DFT results

crystal & space group & system & theory & energy of formation [eV] \\
\hline
niobium indium carbide MAX phase & No. 194 & neutral niobium monovacancy (V_Nb), relative to the pure elements, supercell of 32 atoms & PET-MAD-S 1.6 (machine-learned potential) & 2.8 \\
BaPbSn2O6 & No. 38 & neutral tin monovacancy (V_Sn), relative to the pure elements, supercell of 30 atoms & SevenNet-0+D3(BJ) (machine-learned potential) & 7.3 \\